{"compound": "alpha-Al2O3", "space_group": "R-3c", "system": "interstitial W, net spin 1 μB at charge +5 and 0 μB at charge +4", "method": "r2SCAN", "remark": "one charge is never the lowest (negative U); the same atoms are lower as another defect; it has rearranged away from the named sites; a lower electronic state was found; an unsure charge correction; one vibration describes it poorly; such barriers missed their lab check, and real ones can be far lower", "Marcus activation energy for electron capture by the defect in charge state +5 [eV]": 1.69, "classical hole trapping barrier from configuration-coordinate potential energy curves, defect charge +4 before capture [eV]": 0.01, "hole capture barrier from Marcus theory (initial charge state +4) [eV]": 0.00}
{"compound": "hydroxylated m-HfO2(-111) (2.3 terminal OH and 2.3 μ-OH per nm²)", "system": "band of the Hf-O stretch of OH bonded to two Hf (one mode per cell) at the reacting site after the step O-H* + MoOCl4 → O-MoOCl3* + HCl, 1.3 nm² cell", "method": "rev-vdW-DF2", "remark": "not checked against measurements; other bonds also changed, which the equation doesn't show; the product may have lower forms; less sure, as it couples to atoms that were held", "infrared intensity per cell for polarization perpendicular to the surface [km/mol]": 15}
{"compound": "amorphous Y2Si2O7 with one added La atom", "system": "charge +3, mean over cells' lowest sites", "method": "r2SCAN", "remark": "a learned potential made the glass", "net atomic charge of La from Bader analysis [e]": 2.29, "total magnetisation [μB]": 0.0}
{"compound": "vacant O site with Cl introduced at the defect near the boundary between Al2O3 and (001)-oriented Si", "system": "0.2 Å into the amorphous Al2O3 from interface 1, the upper (001) face of Si against Al2O3", "method": "r2SCAN", "remark": "one site in one model; not checked against measurements", "chlorine binding energy (positive when bound, relative to the free atom) for a charge-conserving reaction at q = 0 [eV]": 1.21, "BE relative to gas-phase atomic Cl (E_F − E_V = 0 in Si, positive = favorable binding) [eV]": 2.16, "energy gained on binding a free chlorine atom when the Fermi level lies at silicon mid-gap [eV]": 1.78, "chlorine binding energy referenced to the free atom for a Fermi level at the silicon conduction band edge (positive when bound) [eV]": 1.40}
{"compound": "Ti2AlC", "space_group": "P63/mmc", "system": "Ar trapped at a vacancy of C", "method": "r2SCAN", "remark": "not checked against measurements", "log₁₀(N_vac/N_host) for a trapped Ar fraction of 0.5 at T = 100 °C": -5.5, "log₁₀(N_vac/N_host) for a trapped Ar fraction of 0.5 at T = 400 °C": -3.2, "log₁₀(N_vac/N_host) for a trapped Ar fraction of 0.5 at T = 800 °C": -2.1}
{"compound": "H interstitial near the interfaces of a HfO2/SiO2/Si(001) gate stack", "system": "1.3 Å into the amorphous HfO2 from interface 3, the second interface of SiO2 with HfO2, bonded to 1 O at charge +1, bonded to 2 Hf at charge -1, Fermi level at the VBM of Si, against H2 molecules", "method": "HISS", "remark": "one site in one model; includes a wider rearrangement of the stack; not converged with the cell's size; not checked against measurements", "formation energy of the -1 charge state [eV]": 0.60}
{"compound": "monoclinic ZrO2", "space_group": "P21/c", "system": "C on O's site, on the O site with 3 Zr neighbours at a mean 2.09 Å, net spin 1 μB at charge +1 and 0 μB at charge 0, in a metastable form at charge 0", "method": "HSE06", "remark": "one charge is never the lowest (negative U); such values missed their lab check", "emission FWHM at 0 K for electron capture in charge state +1 [eV]": 0.53}
{"compound": "Hf0.5Zr0.5O2 in the tetragonal P42/nmc phase with 6.25% lanthanum and 6.25% tantalum substitution on the cation sublattice", "system": "clamped to the polar phase's (001) plane at -2% biaxial strain, in its own lowest orientation, one quasi-random Hf14Zr14La2Ta2O64 cell", "method": "r2SCAN", "remark": "the same calculation in r2SCAN+rVV10 missed its lab check; the tetragonal cell has distorted in this method", "energy relative to the polar orthorhombic Pca2_1 film [meV per formula unit]": 1.7}
{"compound": "single Fe impurity in OSG (SiCOH) with a CH3/Si ratio of 1", "system": "mean over cells' lowest sites", "method": "PBEsol on r2SCAN geometries", "remark": "not checked against measurements; the glass is a bond-switching model", "double donor level (+1/+2) above E_v [eV]": 1.39, "donor level (0/+1) above E_v [eV]": 3.06, "acceptor level (-1/0) above E_v [eV]": 4.51}
{"compound": "amorphous oxide of In and Ga in the atomic ratio 1:5", "system": "O atom (bonded to 3 Ga; 2.82 Å from the defect) at an O vacancy (charge 0; the missing O was bonded to 3 Ga; nearest metals Ga at 1.4 Å, Ga at 1.7 Å, Ga at 2.8 Å, Ga at 3.1 Å and Ga at 3.3 Å)", "method": "r2SCAN", "remark": "such values missed their lab check; a learned potential made the glass; includes a lasting rearrangement of the glass", "¹⁷O quadrupole coupling C_Q (eQV_zz/h) [MHz]": 4.85, "asymmetry parameter η of the electric field gradient tensor": 0.23}
{"compound": "beta-silicon nitride", "system": "Cd dopant on a Si site (CdSi), charge -1, spin 1/2, about Cs symmetry, nucleus: Si with 4 N at 1.64 to 1.77 Å, 3.61 Å from the atom with the most spin, mean of 2 alike", "method": "HSE06", "remark": "the isotropic part lacks core polarization", "eigenvalue of A(²⁹Si) closest to zero [MHz]": 2.54, "median-magnitude eigenvalue of A(²⁹Si) [MHz]": 3.50, "largest-magnitude principal value of the ²⁹Si hyperfine tensor [MHz]": 3.61}
{"compound": "amorphous oxide of Ga and Zn in the atomic ratio 5:1", "system": "Ga atom (bonded to 5 O; 3.18 Å from the defect) at an O vacancy (charge 0; the missing O was bonded to 2 Ga and 1 Zn; nearest metals Ga at 1.4 Å, Ga at 1.6 Å, Zn at 2.3 Å, Ga at 2.8 Å and Ga at 3.2 Å)", "method": "r2SCAN", "remark": "not checked against measurements; a learned potential made the glass; with the core hole its sign may differ", "initial-state chemical shift of the Ga 1s binding energy from its mean in the defect-free film [eV]": -0.36, "initial-state ΔBE(Ga 1s) vs. the same atom without the defect [eV]": -0.06}
{"compound": "Ga on Zr's site in amorphous Zr41Si11N48", "system": "mean over sites", "method": "RPBE on r2SCAN geometries", "remark": "not checked against measurements; a learned potential made the glass; some hops differ from the host atom's; sites were chosen for an easy hop of the host's atom", "impurity–vacancy binding energy with a neighboring V_Zr (positive values mean attraction) [eV]": -0.04, "Q − Q_self for the vacancy hop, with Zr as the self-diffusing atom (barrier difference less binding) [eV]": -0.89}
{"compound": "Ge(100)-(2×1) with one SH and one H on each dimer, all SH on the same side of the dimer row", "system": "etch step (*Ge)2(*GeH)Ge(SH) + HF(g) → (*Ge)(*GeH)GeF(SH) + *GeH (HF breaking the Ge-Ge back bond), at a site where one Ge atom starts bonded to S at 2.26, Ge at 2.45, Ge at 2.46, Ge at 2.50 Å, 1.28 nm² cell", "method": "ωB97M-V//r2SCAN+rVV10", "remark": "not checked against measurements", "adsorption energy of the unreacted molecule (negative = exothermic) [eV]": -0.47, "reaction energy from the separated reactants to the product [eV]": 0.44, "E_rxn at the lowest-energy site found, separated reactants → product [eV]": 0.20}
{"compound": "non-crystalline Nb2O5", "system": "reaction Nb-O + NH3 → Nb-NH2 + H-O of one molecule with one Nb-O bond, mean over 3 typical bonds", "method": "r2SCAN+rVV10", "remark": "this method missed its lab check on reaction energies; a learned potential made the glass; the search is unsure in glasses with a metal; at some sites the attacked bond doesn't fully break", "reaction energy relative to the gas-phase molecule and the pristine glass (negative = exothermic) [eV]": 0.29}
{"compound": "amorphous In-Zn oxide (In:Zn = 5:1)", "system": "O atom (bonded to 2 In and 2 Zn; 3.90 Å from the defect) at an O vacancy (charge 0; the missing O was bonded to 3 In; nearest metals In at 1.8 Å, In at 1.9 Å, In at 2.2 Å, Zn at 3.4 Å and Zn at 3.5 Å)", "method": "LAK on r2SCAN geometries", "remark": "such values missed their lab check; a learned potential made the glass; it may ionize in a larger cell; includes a lasting rearrangement of the glass", "¹⁷O quadrupole coupling C_Q (eQV_zz/h) [MHz]": 3.23}